When Bi2SnCd [#225] is calculated with r2SCAN+rVV10, the minimum cadmium–bismuth bond distance d_min is 3.31 Å and the minimum tin–bismuth bond distance d_min is 3.31 Å.

When MnCs2I5 [#123] is calculated with r2SCAN+U+rVV10, the minimum manganese–iodine bond distance d_min is 2.81 Å and the minimum cesium–iodine bond distance d_min is 3.97 Å.

When N2H7Zn4P3O12 [#2] is calculated with r2SCAN, the minimum nitrogen–hydrogen bond distance d_min is 1.02 Å, the minimum phosphorus–oxygen bond distance d_min is 1.52 Å and the minimum zinc–oxygen bond distance d_min is 1.90 Å.

We ran r2SCAN on PdV3N [#63] and found that its minimum vanadium–nitrogen bond distance d_min is 1.94 Å and its minimum vanadium–palladium bond distance d_min is 2.62 Å.

When Na3RaAs2 [Immm] is calculated with r2SCAN+rVV10, the As–As nearest-neighbor distance is 2.50 Å, the Na–Na nearest-neighbor distance is 2.88 Å, the minimum sodium–arsenic bond distance d_min is 2.93 Å and the minimum radium–arsenic bond distance d_min is 3.47 Å.

We ran r2SCAN on Hf6C2ON3 [#12] and found that its minimum hafnium–nitrogen bond distance d_min is 2.18 Å, its minimum hafnium–carbon bond distance d_min is 2.25 Å and its minimum hafnium–oxygen bond distance d_min is 2.35 Å.

When IrRu3V4 [#47] is calculated with r2SCAN, the minimum vanadium–ruthenium bond distance d_min is 2.58 Å and the minimum vanadium–iridium bond distance d_min is 2.61 Å.

When SnRh6Ba2As [#148] is calculated with r2SCAN, the minimum rhodium–arsenic bond distance d_min is 2.48 Å, the minimum rhodium–tin bond distance d_min is 2.71 Å and the minimum barium–arsenic bond distance d_min is 3.25 Å.

We ran r2SCAN on ZnIr6Zr5 [#71] and found that its minimum zirconium–iridium bond distance d_min is 2.73 Å and its minimum iridium–zinc bond distance d_min is 2.79 Å.

When VTaCsS5 [#2] is calculated with r2SCAN+rVV10, the minimum vanadium–sulfur bond distance d_min is 2.21 Å, the minimum tantalum–sulfur bond distance d_min is 2.29 Å and the minimum cesium–sulfur bond distance d_min is 3.41 Å.

When RbCuRuF6 [C2/c] is calculated with r2SCAN, the minimum copper–fluorine bond distance d_min is 1.89 Å, the minimum ruthenium–fluorine bond distance d_min is 1.96 Å and the minimum rubidium–fluorine bond distance d_min is 2.85 Å.

We ran r2SCAN+rVV10 on MnLa7Br12 [#2] and found that its minimum lanthanum–manganese bond distance d_min is 2.78 Å and its minimum lanthanum–bromine bond distance d_min is 2.99 Å.